Simulation summary

At the HSE06 (partly with r2SCAN force constants) + T-matrix and Boltzmann transport level, an arsenic substitutional on oxygen in bixbyite In2O3 (Ia-3) (off-centre As configuration with q = +1, phonon–electron scattering omitted) (remark: the same calculation in r2SCAN missed its lab check on dopants that give free carriers; the defect's scattering is probably a little low) shows a threshold defect concentration (10% decrease in lattice thermal conductivity κ_lat, 300 K) of 2.5e+19 cm^-3 and a threshold defect concentration (50% decrease in lattice thermal conductivity κ_lat, 300 K) of 5.1e+20 cm^-3.